First-principles data

## the gas-phase dissociative ionization e⁻ + InH(NMe2) → InH + NMe2⁺ + 2 e⁻
B2GP-PLYP-D3(BJ)//ωB97X-D3(BJ) results
remark: not checked against measurements; a ground state's spin is unsure; the ion is taken intact, though it has a lower isomer
thermochemical threshold energy at 0 K: 9.93 eV

## zircon-type HfSiO4, Hf vacancy (VHf), charge +1, spin 1/2, about C1 symmetry, nucleus: Hf with 8 O at 2.09 to 2.28 Å, 4.56 Å from the atom with the most spin
r2SCAN on HSE06 geometries results
remark: the state is in doubt
net spin on the atom (in its Voronoi cell): -0.001 electrons

## pyridine adsorbed on α-cristobalite SiO2(101) with 2.4 OSiMe3 and 2.4 OH per nm², molecular adsorbate, areal density 0.61 nm⁻²
RPA+rSE@PBEsol//r2SCAN+rVV10 results
remark: not checked against measurements; one of several forms of this termination
adsorption energy (negative if bound): -0.74 eV

## thermal ALD of RuAl on Al-terminated RuAl(100) from RuO4, then Al(CH3CH(CH2)CH3)3, doses: 10 Pa for 2 s then 100 Pa for 10 s, with 5 s purges
a mean-field microkinetic model on rev-vdW-DF2 (worse than guessing on published processes) results
remark: this model missed its lab check; saturation is unsure, as dense layers rebuild the surface; no growth of RuAl, with solid Al2O3 favoured; that may be false, as this functional puts deposition too far uphill; the co-reactant alone keeps depositing its own metal
net Al growth per cycle (100 °C): 0.00 atoms/nm²
net Ru growth per cycle (100 °C): 0.00 atoms/nm²
net Al growth per cycle (200 °C): 0.00 atoms/nm²
net Ru growth per cycle (200 °C): 0.00 atoms/nm²
net Al growth per cycle (400 °C): 0.00 atoms/nm²
net Ru growth per cycle (400 °C): 0.00 atoms/nm²

## a-SiBCN containing 8 at.% H (Si28B24N54C8H10 cell), one CO molecule, most favorable site in one cell, center to nearest glass atom 2.75 Å before insertion, shortest contact after insertion 2.05 Å for C–Si
rev-vdW-DF2 on r2SCAN+rVV10 geometries results
remark: not checked against measurements; the glass is a bond-switching model; bonds of the glass change; for the intact gas, which may also react with the glass; counted from a lower form of the glass
solution energy (from the free gas, negative if bound): -0.62 eV

## Si in Fd-3m, constant hydrostatic P = −2 GPa, tension ∥ [100], other σ_ij relaxed, σ and ε referenced to the state under P alone
r2SCAN results
transverse strain (perpendicular to the load and to [010], at 15% tensile strain): -2.4 %
transverse strain (perpendicular to the load and to [010], at 17.5% tensile strain): -2.6 %
transverse strain (perpendicular to the load and to [010], at 20% tensile strain): -2.7 %
transverse strain (perpendicular to the load and to [010], at 22.5% tensile strain): -2.8 %
transverse strain (perpendicular to the load and to [010], at 25% tensile strain): -3.0 %
transverse strain (perpendicular to the load and to [010], at 27.5% tensile strain): -3.4 %

## amorphous HfO2 with 6.7 OH per nm², band of the Hf-O stretch of OH bonded to Hf (3 modes per cell), 1.2 nm² cell
r2SCAN+rVV10 results
remark: one small patch, and a learned potential made the glass
mean length of the stretching bonds: 2.015 Å
Cartesian force constant between the bond's two atoms (along the bond): 14.2 eV/Å²
share of the named motion in the band: 53 %

## bare Rh(111) surface, reaction WCl5 → WCl4* + Cl* (dissociative adsorption), slab model with a 0.99 nm² lateral cell
r2SCAN+rVV10 results
remark: r2SCAN+rVV10's magnetism here may be an artefact
W-Cl distance at the transition state (a bond that the reaction breaks): 3.16 Å
lower bound on the transition state's imaginary frequency: 93 cm-1

## coincidence interface of Mo(110) with Ta-terminated WC-type TaN(0001), 15:14 supercell match, relative rotation 0.4°, with the strain (1.4% and -0.7%) applied to TaN
PBEsol results
remark: not checked against measurements; an idealized interface
work of cleaving inside the Mo, leaving its interfacial layer attached: 6.27 J/m²

## O interstitial defect in a low-density amorphous InGaZnO4 network (5.24 g cm⁻³), mean across sites
HSE06 (relaxed in HSE06) results
remark: a learned potential made the glass; not checked against measurements, and a related check on crystals missed
effective correlation energy U: -0.84 eV

## a free-standing (101) film of 8 cation layers cut from non-polar orthorhombic (Pbcn) ZrO2, indexed on a 5.0 × 5.6 × 5.2 Å cell, with 3 H2O taken up on each face per 41 Å² cell
r2SCAN+rVV10 results
remark: the same calculation in HSE06 missed its lab check; the Pbcn crystal isn't quite a minimum; sensitive to the arrangement of H; the k-mesh can miss a band edge
ionisation energy (from the bulk band edge, mean of both faces): 6.62 eV

## Cl_S–V_S complex with both defects in the same S plane of free-standing monolayer 2H-WS2
r2SCAN+rVV10 results
remark: such values missed their lab check
transition level above valence band (+1/0): 0.78 eV
transition level below conduction band (+1/0): 1.19 eV
transition level relative to the vacuum level (+1/0): -5.17 eV
transition level above valence band (0/-1): 1.83 eV
transition level below conduction band (0/-1): 0.14 eV
transition level relative to the vacuum level (0/-1): -4.12 eV

## the gas-phase reaction IrCl(CO)3 → Ir(CO)3 + Cl
a collision-limit estimate on ωB97M(2)//PBE0-D3(BJ) with Lindemann falloff results
remark: not checked against measurements
log10 of an upper bound on the rate constant in s⁻¹ (300 °C, in 100 Pa of N2): -18.9

## GaMe3 adsorbed on W(110), with half a layer of O in threefold hollows (2×1), molecular adsorbate, areal density 0.88 nm⁻²
r2SCAN+rVV10 results
remark: at best metastable, as a reacted form is lower in r2SCAN+rVV10
shortest bond from adsorbate Ga to surface O: 2.26 Å
largest change in Ga-C bond length on adsorption: 0.023 Å

## Ru in P6_3/mmc, Pb solute atom at an Ru lattice site near the I1 SF on (0001)
r2SCAN results
remark: this method missed its lab check; the reference site may not be converged
change in the fault energy per 1% of sites (estimated for a dilute random solution): -29.2 mJ/m²

## Br⁻ + TaOBr⁺ ion-pair channel of gas-phase TaOBr2 under electron impact
r2SCAN-D4//ωB97X-D3(BJ) results
remark: not checked against measurements
thermochemical threshold energy at 0 K: 9.15 eV

## the gas-phase reaction TeH(NHMe) → Te + MeNH2
PBE0-D3(BJ) results
magnitude of the transition state's imaginary frequency: 1500 cm-1
Te-H distance in the transition state (breaking bond): 1.743 Å
Te-N distance in the transition state (breaking bond): 2.164 Å
N-H distance in the transition state (forming bond): 1.512 Å

## the aqueous cleavage of the Ge-H bond of Ge(SiH3)F2-H (a cluster model of SiGe) by HF2⁻, 3 further explicit waters, etchant at 1 mol/L, associative path
ωB97M-V/SMD//B3LYP-D4 results
remark: this method missed its lab check; the change with temperature is unreliable; ωB97M-V's barriers for Ge and SiGe are far above those from measured etch rates
Gibbs energy barrier at 80 °C (largest rise from the reactants or any minimum reached first): 114.3 kJ/mol
log10 of the Eyring rate per bond in s⁻¹ (80 °C, 1 mol/L of etchant): -4.0

## the gas-phase dissociation SCl⁺ → S + Cl⁺
ωB97M-V//ωB97X-D3(BJ) results
remark: not checked against measurements
dissociation energy at 0 K: 6.41 eV

## amorphous Zn2SiO4, reaction Si-O + H2O → Si-OH + H-O of one molecule with one Si-O bond, at one 1.66 Å bond picked as typical, with the attacked Si bonded to 4 O, and the leaving O to 2 Si and 1 Zn at angles of 120° and 121° to the bond, before the molecule comes
r2SCAN+rVV10 results
remark: a learned potential made the glass
Bader charge of the attacked Si: 3.23 e
Bader charge of the leaving O: -1.62 e

## free-standing (110)-oriented anatase TiO2 film (I41/amd, 18 cation layers thick), adsorbate-free
HSE06 on r2SCAN+rVV10 geometries results
remark: not checked against measurements
surface energy (mean of both faces): 1.23 J/m2
magnitude of the difference between its faces' vacuum levels: 0.00 eV

## lone Mo adatom on the Pd-alloyed Co(0001) surface, with Pd in 25% of top-layer sites
RPBE results
remark: functionals disagree on its spin; the added element's arrangement is assumed
energy change on exchange with a surface atom: -0.197 eV

## ZrAl in Cmcm, interstitial Zr
PBEsol + transition-state theory with r2SCAN vibrations results
remark: the same calculation in r2SCAN missed its lab check on diffusion in compounds; its lowest form is Zr on Al's site plus Al interstitial
log10 of the defect's own diffusion coefficient in cm²/s at 300 °C (along a): -11.8

## reactant complex of the gas-phase oxidative addition MoCp(CO)(NO) + SiH2Cl2 → MoH(SiHCl2)Cp(CO)(NO), 2S+1 = 1
PW6B95-D3(BJ)//ωB97X-D3(BJ) (ωB97X-V for some structures) results
remark: not checked against measurements
enthalpy at 298 K relative to the separated reactants: -81.2 kJ/mol